At the VASP (PBEsol) level, GaAs:Zn ([Zn] = 1×10¹⁷ cm⁻³, ε = +0.165%) shows a binding energy (BE) of 23.6 meV, a root-mean-square radius of 4.40 nm and a freeze-out temperature of 117 K.

At the VASP (r2SCAN) level, Si with 5×10¹⁶ cm⁻³ B at +0.6% strain shows a binding energy (BE) of 32.7 meV, a root-mean-square radius of 3.18 nm and a freeze-out temperature of 129 K.

At the VASP (r2SCAN) level, strained Si (ε = +0.32%) doped to N_Ga = 2 × 10¹³ cm⁻³ shows a binding energy (BE) of 43.2 meV and a freeze-out temperature of 53.2 K.

At the VASP (PBEsol) level, +0.33%-strained Si with [Al] = 1 × 10¹⁴ cm⁻³ shows a binding energy (BE) of 41.0 meV, a root-mean-square radius of 2.64 nm and a freeze-out temperature of 59.3 K.

At the effective-mass theory with HSE06 parameters and dopant level level, Si with 7×10¹⁴ cm⁻³ Sb at −0.025% strain shows a binding energy (BE) of 35.9 meV and a root-mean-square radius of 3.11 nm.

According to VASP (PBEsol), InP:Mg ([Mg] = 2.3×10¹³ cm⁻³, ε = +0.6%) has a binding energy (BE) of 28.3 meV, a root-mean-square radius of 3.49 nm and a freeze-out temperature of 38.8 K.

At the effective-mass theory with HSE06 parameters and dopant level level, GaP containing 1.2×10¹⁵ magnesium atoms per cm³ and subjected to +0.52% strain shows a binding energy (BE) of 44.3 meV.